Simulation summary

Fe3Te8 (R-3, No. 148) by optPBE-vdW => density of states within about 0.4 eV of the Fermi level 0.724 states/eV per atom, spin polarisation near the Fermi level -45.22 %, largest spin moment on one atom 0.681 μB
Zr4CS (P2/m, No. 10) by DFT-LDA => density of states within about 0.4 eV of the Fermi level 0.711 states/eV per atom